Computed values

gaseous Ni(SiHCl2)(acac), acac: acetylacetonate by PBE0-D3(BJ)//ωB97X-D3(BJ) (remark: a ground state's spin is unsure) => energy of the triplet relative to the singlet -5.0 kJ/mol
gaseous RuO(CH2CHCHCH2)(CO)2 by ωB97M-V//ωB97X-D3(BJ) => energy of the triplet relative to the singlet 9.6 kJ/mol
gaseous Ni(Me-amd)2, Me-amd: N,N'-dimethylacetamidinate by ωB97M-V//ωB97X-D3(BJ) => energy of the triplet relative to the singlet 24.0 kJ/mol
gaseous Ir(NH2NH)Cl2 by r²SCAN-D4//ωB97X-D3(BJ) (remark: strong spin-orbit coupling is left out) => energy of the triplet relative to the singlet 4.3 kJ/mol
gaseous Ru(OOH)Cl3 by PBE0-D3(BJ)//ωB97X-D3(BJ) => energy of the triplet relative to the singlet 11.4 kJ/mol
gaseous Ru(tmm)Cl2(CO)2, tmm: trimethylenemethane by PW6B95-D3(BJ)//ωB97X-D3(BJ) (remark: a species has a lower, rearranged form) => energy of the triplet relative to the singlet 75.1 kJ/mol
gaseous MoH2(EtCp)I by r²SCAN-D4//ωB97X-D3(BJ) => energy of the triplet relative to the singlet 28.4 kJ/mol
gaseous Mo(OC6H5)(N(CH3)2)3 by r²SCAN-D4//ωB97X-D3(BJ) => energy of the triplet relative to the singlet 12.5 kJ/mol
gaseous CrO(NH2NH)(OH)Cl2 by PW6B95-D3(BJ)//ωB97X-D3(BJ) (remark: spin-contaminated; hybrids probably favor this open-shell state too much) => energy of the triplet relative to the singlet 2.2 kJ/mol
gaseous Pt(NH2)2F4 by r²SCAN-D4//ωB97X-D3(BJ) (remark: spin-contaminated; a species has a lower, rearranged form) => energy of the triplet relative to the singlet 12.9 kJ/mol